{"formula": "ZrHf3Se7Te", "sg": "P3m1, No. 156", "xc": "rev-vdW-DF2", "density of states within about 0.4 eV of the Fermi level [states/eV per atom]": 0.192}
{"formula": "Zn2AgY3", "sg": "P4/mmm, No. 123", "case": "(110) surface, 7.5 Å film", "xc": "r²SCAN", "mean distance to the nearest neighbour [Å]": 3.033, "distance between the film's outermost nuclei [Å]": 5.060, "shortest distance between two atoms [Å]": 2.974}
{"formula": "GaIn2ScN4", "sg": "R3m, No. 160", "xc": "LDA", "calculated widest gap near the Fermi level [eV]": 1.135, "calculated gap between filled and empty levels [eV]": 1.135}
{"formula": "BaPdSn3", "case": "(100) film, about 10 Å thick, with Au for the outermost Pd", "xc": "BLYP", "remark": "doubtful", "density of states within about 0.2 eV of the Fermi level [states/eV per atom]": 0.356}
{"formula": "PdTi", "sg": "P4/mmm, No. 123", "xc": "HSE06", "density of states within about 0.4 eV of the Fermi level [states/eV per atom]": 0.907}
{"formula": "Y2V2O7", "sg": "C2/m", "case": "(110) surface, 5.3 Å film", "xc": "r²SCAN", "work function [eV]": 3.5}
{"formula": "K2TeBr4I2", "sg": "I4/m", "xc": "RS-DDH", "calculated widest gap near the Fermi level [eV]": 2.950, "calculated gap between filled and empty levels [eV]": 2.950}
{"formula": "AlMo2C", "sg": "R3m, No. 160", "case": "Mn replacing Mo (MnMo) (site 2 of 2), 1 in 14", "xc": "r²SCAN", "density of states within about 0.4 eV of the Fermi level [states/eV per atom]": 0.526, "spin polarisation near the Fermi level [%]": -1.51, "net spin moment of the cell [μB]": 3.578, "largest spin moment on one atom [μB]": 3.085}
{"formula": "Ir4Rh3", "sg": "Fmmm", "xc": "GGA-PBEsol", "density of states within about 0.4 eV of the Fermi level [states/eV per atom]": 1.050}
{"formula": "Ni3PdAu2Zn2", "sg": "Fmmm", "xc": "r²SCAN", "formation energy [eV/atom]": -0.1}
{"formula": "NbTa3P4", "sg": "Pmm2, No. 25", "case": "neutral P vacancy (VP) (site 3 of 4), 32-atom cell, from the pure elements", "xc": "r²SCAN", "formation energy [eV]": 4.5}
{"formula": "LiNbO3-type magnesium titanate", "case": "(11-20) surface, 5.1 Å film", "xc": "vdW-DF3-opt1", "calculated band gap [eV]": 3.4, "experiment": "bulk MgTiO3 (geikielite, R-3): band gap = 3.7 eV"}
{"formula": "AcSrO2I", "sg": "I4mm, No. 107", "xc": "r²SCAN", "lattice constant a [Å]": 4.307, "lattice constant c [Å]": 13.92}
{"formula": "Sc2LuMg3N3O3", "sg": "C2/m, No. 12", "xc": "GGA-PBEsol", "mean electron effective mass [m_e]": 0.19}
{"formula": "BiZrY", "sg": "P4/nmm, No. 129", "case": "(100) surface, 6.5 Å film", "xc": "GGA-PBEsol", "density of states within about 0.2 eV of the Fermi level [states/eV per atom]": 1.209}
{"formula": "TiCuGe", "sg": "P63mc, No. 186", "case": "neutral Cu-on-Ge antisite (CuGe), 36-atom cell", "xc": "r²SCAN", "density of states within about 0.4 eV of the Fermi level [states/eV per atom]": 0.467}
{"formula": "Bi2Al4O9", "sg": "Pbam", "case": "Cd substituting for Al (6-fold site), 1 in 8", "xc": "GGA-PBEsol", "calculated gap between filled and empty levels [eV]": 0.000}
{"formula": "ZrHf4SSe9", "sg": "P3m1, No. 156", "case": "neutral Se vacancy (VSe) (site 3 of 9), 45-atom cell, from the pure elements", "xc": "r2SCAN+D3(BJ)", "formation energy [eV]": 4.1}
{"formula": "TaNaN2", "sg": "I-42d, No. 122", "case": "O replacing N (ON), 1 in 16", "xc": "HSE06", "remark": "doubtful", "net spin moment of the cell [μB]": 0.500, "largest spin moment on one atom [μB]": 0.029}
{"formula": "SnScBa2O6", "sg": "Fm-3m, No. 225", "case": "neutral Ba vacancy (VBa), 30-atom cell", "xc": "r²SCAN", "mean outward shift of the defect site's first shell of neighbours [Å]": 0.062, "largest shift of a host atom [Å]": 0.094}
{"formula": "delafossite silver indium oxide", "sg": "R-3m, No. 166", "case": "Ti replacing In (TiIn), 1 in 7", "xc": "GGA-PBEsol", "substitution energy [eV]": -3.4}
{"formula": "Ta2Ti3Zr3N2", "sg": "Fmmm, No. 69", "xc": "r²SCAN", "remark": "doubtful: the cell and its end members may not have kept one structure", "energy of mixing from Ti3TaN and Zr3TaN in the Pm-3m structure [meV/atom]": 22.86}
{"formula": "In3B3P5As", "sg": "P3m1, No. 156", "case": "Cd replacing In (CdIn) (site 2 of 3), 1 in 9", "xc": "GGA-PBEsol", "density of states within about 0.4 eV of the Fermi level [states/eV per atom]": 0.158}
{"formula": "MgScAu4Al2", "sg": "R-3m", "case": "neutral Au-on-Al antisite, 32-atom cell, from the pure elements", "xc": "LDA", "remark": "doubtful: it includes the strain energy of another functional's geometry", "formation energy [eV]": 0.2}